Calculated properties

Na4MgHgF8 (space group P-1)
functional: HSE06
calculated smallest valence-to-conduction band separation at the same k-point: 5.19 eV